crystal	space group	method	result	measured
ZnScCrS4	Imma	r²SCAN shifted to the HSE06 gap	real part of the refractive index for E ∥ a at 589 nm 2.95; refractive index along the b axis at 589 nm 2.98; index of refraction along c at a wavelength of 589 nm 2.94	-
TlCu$_2$IBr$_2$	P2$_1$/m, monoclinic	r²SCAN+rVV10 shifted to the HSE06 gap	n (λ = 589 nm, E at 38° to c) 2.33; refractive index along the b axis at 589 nm 2.37; n(589 nm) at 18° from the a axis 2.40	-
CsBCl$_3$	Pnnm, orthorhombic	r²SCAN+rVV10 shifted to the HSE06 gap	real part of the refractive index for E ∥ a at 589 nm 1.70; refractive index along the b axis at 589 nm 1.73; index of refraction along c at a wavelength of 589 nm 1.75	-
Ba$_4$Mg(CN$_2$)$_4$F$_2$	P2$_1$/c, monoclinic	r²SCAN shifted to the HSE06 gap	n (λ = 589 nm, E at 17° to c) 1.87; refractive index along the b axis at 589 nm 1.94; n(589 nm) at 36° from the a axis 2.00	-
Cs4Cu3F10	C2	r²SCAN shifted to the HSE06 gap	n (λ = 589 nm, E at 27° to c) 1.52; n(589 nm) at 54° from the a axis 1.54; refractive index along the b axis at 589 nm 1.56	-
Li$_2$Ni(CO$_3$)$_2$	P2$_1$/c, monoclinic	r²SCAN+U shifted to the HSE06 gap	n (λ = 589 nm, E at 36° to c) 1.54; n(589 nm) at 13° from the a axis 1.69; refractive index along the b axis at 589 nm 1.74	-
BaSrHfS4	I4mm	r²SCAN+rVV10 shifted to the HSE06 gap	n$_{⊥c}$ (λ = 589 nm) 2.71; index of refraction along c at a wavelength of 589 nm 2.67	-
CuInTe2	I-42d	r²SCAN+rVV10 shifted to the HSE06 gap	n$_{⊥c}$ (λ = 589 nm) 4.08; index of refraction along c at a wavelength of 589 nm 4.07	refractive index 3.05 (300 K, long-wavelength limit)
CaCuScTeS2	Cmcm	r²SCAN shifted to the HSE06 gap	real part of the refractive index for E ∥ a at 589 nm 3.12; refractive index along the b axis at 589 nm 2.96; index of refraction along c at a wavelength of 589 nm 3.59	-
CdBe2F6	C2/c	r²SCAN shifted to the HSE06 gap	589 nm index of refraction with vibration direction nearly normal to (001) 1.39; refractive index along the b axis at 589 nm 1.39; n(589 nm) at 5° from the a axis 1.40	-
K$_3$Er$_3$NpS$_8$	R$\bar{3}$m, rhombohedral	r²SCAN+rVV10 shifted to the HSE06 gap	n$_{⊥c}$ (λ = 589 nm) 2.22; index of refraction along c at a wavelength of 589 nm 2.05	-
CoPdCl$_4$	C2/c, monoclinic	r²SCAN+U+rVV10 shifted to the HSE06 gap	n (λ = 589 nm, E at 17° to c) 1.88; refractive index along the b axis at 589 nm 2.13; n(589 nm) at 11° from the a axis 2.25	-